{"formula": "AlCl3 adsorbed on the Al/Ru termination of RuAl(110)", "xc": "optB88-vdW//rev-vdW-DF2", "remark": "the same calculation in rev-vdW-DF2 missed its lab check on binding energies", "harmonic-oscillator adsorption free energy at 10 Pa, 200 °C [eV]": -1.03, "harmonic-oscillator adsorption free energy at 10 Pa, 300 °C [eV]": -0.78, "harmonic-oscillator adsorption free energy at 10 Pa, 400 °C [eV]": -0.54}
{"formula": "(NH2 + H)/GaN(10-10) at full coverage (one NH2 atop each surface Ga, one H atop each surface N)", "case": "band of the N-H stretch of weakly hydrogen-bonded NH bonded to three Ga (one mode per cell) at the reacting site before the step N-H* + HfCl4 → N-HfCl3* + HCl, simulation cell of 1.0 nm²", "xc": "rev-vdW-DF2", "ω_harm [cm-1]": 3217}